Computed values

Crystal & Space group & Case & Method & Remark & Result \\
\hline
AlN & - & hafnium-nitrogen pair ($\mathrm{Hf_{Al}}$–$\mathrm{N_{i}}$), charge -2, atom: Al with 5 N at 1.94 to 2.02 Å, 1.9 Å from the defect & r²SCAN ΔSCF & such values missed their lab check, which had only other elements & Al 2p core-level shift (CLS) referenced to the ideal bulk crystal -1.28 eV; initial-state contribution to the Al 2p core-level shift relative to the perfect crystal -1.15 eV; final-state contribution to the Al 2p core-level shift relative to the perfect crystal -0.13 eV \\
Al$_{0.25}$Ga$_{0.75}$N/GaN(0001) with the Al$_{0.25}$Ga$_{0.75}$N coherently strained to the substrate & - & Al atom (bonded to 3 N at 1.85 to 1.86 Å; 2.0 Å from the defect's centre; 6.1 Å into the Al0.25Ga0.75N from the interface at the N face (000-1) of GaN) at an N vacancy (charge +1; 6.1 Å into the Al0.25Ga0.75N from the interface at the Ga face (0001) of GaN) in a stack & HSE06 ΔSCF & atoms' shifts narrowly missed their lab check; one small model of the interface; the alloy is an ordered stand-in; the frozen core made Al's shifts 12% off in test molecules & Al 2p XPS chemical shift relative to the average binding energy inside defect-free Al$_{0.25}$Ga$_{0.75}$N 0.82 eV \\
rhombohedral LaAlO3 & R-3c & Cu on Al's site, charge +2, atom: Al with 6 O at 1.86 to 1.99 Å, 3.9 Å from the defect & HSE06 ΔSCF on r²SCAN geometries & such values missed their lab check, which had only other elements; the ground state's spin is unsure; less sure, as charge may have moved towards the hole & Al 2p core-level shift (CLS) referenced to the ideal bulk crystal 0.29 eV \\
amorphous Al2O3 on β-Ga2O3(-201) & - & Al atom (bonded to 1 H at 1.69 Å and 3 O at 1.77 to 1.78 Å; bonded to the added H; 0.5 Å into the amorphous Al2O3 from the interface) at an O vacancy with added 2 H (charge +2; 0.6 Å into the amorphous Al2O3 from the interface) in a stack & PBEsol ΔSCF on HSE06 geometries & atoms' shifts narrowly missed their lab check; one small model of the interface; the glass has partly ordered; atoms move off their sites; the frozen core made Al's shifts 12% off in test molecules & ΔE$_B$(Al 2p) referenced to the average line position inside the a-Al$_2$O$_3$ layer without the defect 0.67 eV; Al 2p core-level shift in the initial-state approximation, relative to the average for atoms inside the amorphous Al$_2$O$_3$ in the absence of the defect 0.99 eV; final-state contribution to the Al 2p core-level shift relative to the mean line inside defect-free amorphous Al$_2$O$_3$ -0.32 eV \\
Al$_2$O$_3$/Ge(001) & - & Al atom (bonded to 5 O at 1.77 to 2.07 Å; 3.6 Å from the defect's centre; 4.4 Å into the amorphous Al2O3 from the interface) at an O vacancy (charge 0; 3.5 Å into the amorphous Al2O3 from the interface) in a stack & PBEsol ΔSCF on HSE06 geometries & atoms' shifts narrowly missed their lab check; one small model of the interface; the frozen core made Al's shifts 12% off in test molecules & ΔE$_B$(Al 2p) relative to the same atom in the defect-free system 0.13 eV; initial-state Al 2p binding energy shift relative to the same atom in the defect-free structure 0.17 eV; core-hole screening contribution to the Al 2p shift with respect to the same atom in the absence of the defect -0.04 eV \\
ordered Hf$_{0.5}$Zr$_{0.5}$O$_2$ & Pc & aluminum-lanthanum pair ($\mathrm{Al_{Zr}}$–$\mathrm{La_{Zr}}$), polar orthorhombic phase, Hf and Zr in alternate (001) planes, charge -2, atom: Al with 5 O at 1.83 to 2.12 Å, part of the defect & PBEsol ΔSCF on r²SCAN geometries & such values missed their lab check, which had only other elements & Al 2p core-level binding energy shift relative to substitutional Al on the Hf site in charge state -1 -0.20 eV \\
monoclinic ZrO$_2$ & - & aluminum-lanthanum pair ($\mathrm{Al_{Zr}}$–$\mathrm{La_{Zr}}$), charge -2, atom: Al with 6 O at 1.84 to 2.11 Å, part of the defect & r²SCAN ΔSCF & such values missed their lab check, which had only other elements & Al 2p core-level binding energy shift relative to substitutional Al on the Zr site in charge state -1 -0.41 eV; Al 2p initial-state CLS vs. Al_Zr (q = -1) -0.42 eV; core-hole screening contribution to the Al 2p binding-energy shift with respect to substitutional Al_Zr with charge -1 0.01 eV \\
amorphous Al2O3 on amorphous InGaZnO4 & - & Al atom (bonded to 1 F at 1.76 Å and 4 O at 1.78 to 2.03 Å; bonded to the added F; 0.7 Å into the amorphous Al2O3 from the interface) at an O vacancy with added H and F (charge +2; 0.6 Å into the amorphous InGaZnO4 from the interface) in a stack & PBEsol ΔSCF on HSE06 geometries & atoms' shifts narrowly missed their lab check; one small model of the interface; includes a wider rearrangement of the stack; an unsure alignment; the frozen core made Al's shifts 12% off in test molecules & ΔE$_B$(Al 2p) referenced to the average line position inside the a-Al$_2$O$_3$ layer without the defect 0.77 eV; Al 2p core-level shift in the initial-state approximation, relative to the average for atoms inside the amorphous Al$_2$O$_3$ in the absence of the defect 0.82 eV; final-state contribution to the Al 2p core-level shift relative to the mean line inside defect-free amorphous Al$_2$O$_3$ -0.05 eV \\
α-Al$_2$O$_3$ & R$\bar{3}$c & platinum at an interstitial site, charge +4, atom: Al with 6 O at 1.77 to 2.07 Å, 2.4 Å from the defect & PBEsol ΔSCF on r²SCAN geometries & such values missed their lab check, which had only other elements; metastable, as the same atoms form a lower defect & Al 2p core-level shift (CLS) referenced to the ideal bulk crystal 1.92 eV \\
TiN(001)/a-Al$_2$O$_3$/TiN(001) (+5.2 O/nm²) & - & Al atom (bonded to 3 O at 1.75 to 1.86 Å and 1 N at 1.83 Å; bonded to the added N; 2.9 Å into the amorphous Al2O3 from the electrode's outer plane) at N on O's site (1.9 Å into the amorphous Al2O3 from the electrode's outer plane) in a stack & r²SCAN ΔSCF & atoms' shifts narrowly missed their lab check; one small model of the interface; the stack has a lower, rebuilt form; the frozen core made Al's shifts 12% off in test molecules & ΔE$_B$(Al 2p) relative to the same atom in the defect-free system -0.66 eV \\
Al$_{0.25}$Ga$_{0.75}$As/GaAs(001) with the Al$_{0.25}$Ga$_{0.75}$As coherently strained to the substrate & - & Al atom (bonded to 1 Ga at 2.41 Å and 3 As at 2.46 Å; bonded to the added Ga; 3.5 Å into the Al0.25Ga0.75As from the interface) at Ga on As's site (charge -1; spin moment 1 μB; 4.9 Å into the Al0.25Ga0.75As from the interface) in a stack & r²SCAN ΔSCF on HSE06 geometries & atoms' shifts narrowly missed their lab check; one small model of the interface; the alloy is an ordered stand-in; the mean of any spin-split line; not converged with the cell's size; the frozen core made Al's shifts 12% off in test molecules & ΔE$_B$(Al 2p) relative to the same atom in the defect-free system -1.05 eV \\
β-Ga$_2$O$_3$ & C2/m & aluminum-titanium pair ($\mathrm{Al_{Ga}}$–$\mathrm{Ti_{Ga}}$), charge +1, on the Ga site with 6 O at 1.94 to 2.07 Å, atom: Al with 6 O at 1.87 to 2.01 Å, part of the defect & r²SCAN ΔSCF & such values missed their lab check, which had only other elements & Al 2p core-level binding energy shift relative to substitutional Al on the Ga site in charge state 0 0.50 eV; Al 2p initial-state CLS vs. Al_Ga (q = 0) 0.52 eV; core-hole screening contribution to the Al 2p binding-energy shift with respect to substitutional Al_Ga with charge 0 -0.02 eV \\